First-principles data

Si_Hf at the 180° domain wall on (010) in polar orthorhombic HfO$_{2}$ (space group Pca2_1), tetragonal pattern retained, polar layers in registry, -2% biaxial strain perpendicular to the polar axis, charge state 0, defect at fractional (0, 0, 0) of the non-polar parent, 52 Å² of wall area per defect
functional: HSE06 on r2SCAN+rVV10 geometries
remark: not checked against measurements
magnitude of the defect energy difference between the two domains: 0.001 eV